Simulation summary

interstitial O in amorphous In-Ga-Zn oxide (In:Ga:Zn = 3:2:1) (charge -1, with O bonded to Ga at 1.91 Å, In at 2.08 Å, In at 2.11 Å) was studied in r2SCAN meta-GGA (remark: a learned potential made the glass), where its AIM charge q(O) of that atom equals -1.09 e.
single In atom on free-standing monolayer 1H-MoS2 with a V_MoS3 vacancy complex (one Mo and three neighbouring S, cut from the upper face) was studied in RPBE on r2SCAN+rVV10 geometries (remark: the same calculation in r2SCAN+rVV10 missed its lab check), where its binding energy at the global-minimum site with respect to the free atom, positive if bound equals 1.91 eV, its transition-state energy for penetration relative to the free atom equals -1.07 eV, its energy at the global minimum site vs. adatom on the pristine sheet equals -1.24 eV and its energy of the penetration transition state referenced to the adatom on the pristine sheet equals -0.40 eV.
Within harmonic transition-state theory on r2SCAN+rVV10//rev-vdW-DF2, SiH3I* dissociation into SiH2I* and H* on the Si-terminated C49-TiSi2(021) surface (a < c < b) (remark: the same calculation in rev-vdW-DF2 missed its lab check on barriers; it probably has a faster way to split; further bonds break past the saddle) is found to have a log₁₀ of the forward rate constant kf (s⁻¹) at 200 °C of 12.4, a log₁₀ of the forward rate constant kf (s⁻¹) at 300 °C of 12.3, a log₁₀ of the forward rate constant kf (s⁻¹) at 400 °C of 12.3, a log10 kb (s⁻¹ per site, unit coverages) at 300 °C of 1.2 and a log10 of the reactive sticking probability at 300 °C of -1.1.
A Ga atom (bonded to 5 O at 1.84 to 2.09 Å) in amorphous indium gallium zinc oxide with an atomic ratio of In:Ga:Zn = 2:1:2 (pristine structure from quench run 4) was studied in LAK on r2SCAN geometries (remark: such values missed their lab check; a learned potential made the glass), where its nuclear quadrupole coupling constant C_Q of ⁷¹Ga equals -20.4 MHz.